{"formula": "TbNb6Sn6", "sg": "P6/mmm", "xc": "r2SCAN", "E_f [eV per atom]": -0.36}
{"formula": "V3Mn8Al", "sg": "P3m1", "xc": "r2SCAN", "E_f [eV per atom]": 0.04}
{"formula": "Sc6Sb3As2Te", "sg": "C2/m", "xc": "r2SCAN", "E_f [eV per atom]": -1.31}
{"formula": "Ag5PTe2Se4", "sg": "Amm2", "xc": "r2SCAN+rVV10", "E_f [eV per atom]": -0.07}
{"formula": "ZnNbF6", "sg": "C2/m", "xc": "r2SCAN", "E_f [eV per atom]": -2.99}
{"formula": "ZrAt2Cl", "sg": "Cmcm", "xc": "r2SCAN+rVV10", "E_f [eV per atom]": -1.25}
{"formula": "Ca3Ni8Sn", "sg": "R3m", "xc": "r2SCAN", "E_f [eV per atom]": -0.14}
{"formula": "Y5AlSe4", "sg": "I4/m", "xc": "r2SCAN", "E_f [eV per atom]": -1.72}
{"formula": "Fr2NaYbCl6", "sg": "Fm-3m", "xc": "r2SCAN+rVV10", "E_f [eV per atom]": -2.41}
{"formula": "UPt4Ge12", "sg": "Im-3", "xc": "r2SCAN", "E_f [eV per atom]": -0.32}
{"formula": "Rb2Pu2F7", "sg": "Cmmm", "xc": "r2SCAN+U", "E_f [eV per atom]": -3.58}
{"formula": "V5Zn2Ga2", "sg": "C2/m", "xc": "r2SCAN", "E_f [eV per atom]": -0.14}
{"formula": "Ag3Au13", "sg": "Amm2", "xc": "r2SCAN", "E_f [eV per atom]": -0.04}
{"formula": "CaMgNi2In4", "sg": "Amm2", "xc": "r2SCAN", "E_f [eV per atom]": -0.31}
{"formula": "SmDyBr3", "sg": "C2/m", "xc": "r2SCAN+rVV10", "E_f [eV per atom]": -1.77}
{"formula": "KSmSe4", "sg": "P4/nbm", "xc": "r2SCAN+rVV10", "E_f [eV per atom]": -1.38}
{"formula": "Sc3PdZn8", "sg": "R3m", "xc": "r2SCAN", "E_f [eV per atom]": -0.42}
{"formula": "ZrIBr", "sg": "P21/m", "xc": "r2SCAN+rVV10", "E_f [eV per atom]": -1.25}
{"formula": "La2Pd2Au", "sg": "P4/mbm", "xc": "r2SCAN", "E_f [eV per atom]": -0.87}
{"formula": "Y8GeAs4S3", "sg": "R-3m", "xc": "r2SCAN", "E_f [eV per atom]": -1.94}
{"formula": "Nb3Ru4Al", "sg": "P4/mmm", "xc": "r2SCAN", "E_f [eV per atom]": -0.44}
{"formula": "ErCr4Al8", "sg": "I4/mmm", "xc": "r2SCAN", "E_f [eV per atom]": -0.30}
{"formula": "Rh5Zn", "sg": "C2/m", "xc": "r2SCAN", "E_f [eV per atom]": -0.10}
{"formula": "MgHf3Ni8", "sg": "R3m", "xc": "r2SCAN", "E_f [eV per atom]": -0.43}
{"formula": "Nb2VAu2", "sg": "I4/mmm", "xc": "r2SCAN", "E_f [eV per atom]": -0.14}
{"formula": "CoRhPd4", "sg": "C2/m", "xc": "r2SCAN", "E_f [eV per atom]": 0.06}
{"formula": "TiNi9Ge2", "sg": "P4/mmm", "xc": "r2SCAN", "E_f [eV per atom]": -0.32}
{"formula": "FrFe2Cl6", "sg": "C2", "xc": "r2SCAN+U+rVV10", "E_f [eV per atom]": -1.32}
{"formula": "Fe2Pt", "sg": "Fd-3m", "xc": "r2SCAN", "E_f [eV per atom]": -0.16}
{"formula": "TiCoPd2", "sg": "P4/mmm", "xc": "r2SCAN", "E_f [eV per atom]": -0.42}
{"formula": "Mn3Fe3Te2O16", "sg": "P1", "xc": "r2SCAN+U", "E_f [eV per atom]": -1.51}
{"formula": "Y2CoNi", "sg": "Amm2", "xc": "r2SCAN", "E_f [eV per atom]": -0.20}